DFT results

Task: estimate the DFT (PBEsol) result for the Fe-Ni compound Fe$_{5}$Ni in Cmmm, no. 65.
Answer: magnetic moment 2.28 μB/atom

Task: estimate the DFT-LDA result for rock-salt InSb (+1% biaxial strain in the (001) plane).
Answer: density of states within about 0.2 eV of the Fermi level 0.599 states/eV per atom, mean Fermi velocity 10.37 10⁵ m/s, energy relative to the unstrained cell 1.655 meV/atom and mean in-plane stress, positive in tension 1.289 GPa

Task: estimate the DFT (PBE) result for Li$_{2}$HOI in Pnma, no. 62 (+5.4% shear strain between [100] and [010]) (remark: without LO-TO splitting).
Answer: highest zone-center phonon 3565 cm-1

Q: What does DFT (PBE) give for ordered Sn$_{0.1}$Si$_{0.4}$Ge$_{0.5}$ in Cm, no. 8 (+3% uniaxial strain along [001]) (remark: doubtful: the gap is so narrow that the bands may be crossed or inverted)?
A: The calculated band gap is 0.08 eV.

Task: estimate the DFT (PBEsol) result for Co$_{4}$Al$_{3}$Si (cobalt aluminum silicide) in R3, no. 146 (+1.6% biaxial strain in the (0001) plane, other dimensions held).
Answer: magnetic moment 0.08 μB/atom

Q: What does r2SCAN meta-GGA give for Sr$_{3}$Hf$_{2}$SnO$_{9}$ (strontium hafnium tin oxide) in P4/mmm, no. 123?
A: The calculated band gap is 3.78 eV.

Task: estimate the HSEsol result for ZnCl2 in P-3m1.
Answer: calculated smallest direct gap 5.691 eV

Q: What does PBE+D3(BJ) give for Sn$_{4}$SSe$_{5}$Te$_{2}$ in P3m1, no. 156 (+3% biaxial strain in the (0001) plane, other dimensions held)?
A: The mean distance to the nearest neighbour is 2.791 Å, the shortest distance from Te to its first shell of neighbours is 2.940 Å and the longest distance from Te to its first shell of neighbours is 2.949 Å.